Simulation summary

- Sn3HfBa4O12 (R-3m): r2SCAN meta-GGA electron band mass 0.38 m_e
- BiNiLa (F-43m): r2SCAN+rVV10 electron band mass 0.52 m_e
- InSrBF6 (P1), sheet, 2L: r2SCAN+rVV10 electron band mass 0.66 m_e
- PbAt2 (P63mc): r2SCAN+rVV10 electron band mass 0.22 m_e
- MnBa2B2O6 (C2/m): DFT (PBEsol) (remark: not the ground state; doubtful: two programs disagree under PBEsol) electron band mass 1.95 m_e
- Cd2MgSe3 (Cc): DFT (PBEsol) electron band mass 0.11 m_e
- K4NaAt5 (R-3m): r2SCAN meta-GGA electron band mass 0.27 m_e
- Cu2B2S2TeSe (C2): r2SCAN+D3(BJ) electron band mass 0.41 m_e
- Ag3ICl2Br6 (C2/m): r2SCAN meta-GGA electron band mass 0.26 m_e
- Sb2SSe2 (R3m): TASK electron band mass 0.24 m_e
- AlSc4YN6 (C2/m): HSE06 hybrid DFT (remark: doubtful) electron band mass 0.29 m_e
- NbRbI4Cl2 (P-1): DFT (PBEsol) (remark: doubtful) electron band mass 0.93 m_e